Simulation summary

Task: estimate the ωB97X-D3(BJ) result for gaseous Nb(vinyl)Cl4⁺ (doublet, rearranged, cation of: tetrachloro(vinyl)niobium).
Answer: minimum Nb-C distance 2.339 Å and minimum Nb-Cl distance 2.220 Å

Q: What does ωB97X-D3(BJ) give for gaseous NbMe5⁺ (doublet, cation of: pentamethylniobium)?
A: The shortest Nb–C bond length (central atom to ligand) is 2.079 Å, the maximum centre-to-ligand Nb–C distance is 2.863 Å, the C-Nb-C bond angle (min.) is 77 ° and the widest angle at niobium between two Nb–C bonds is 180 °.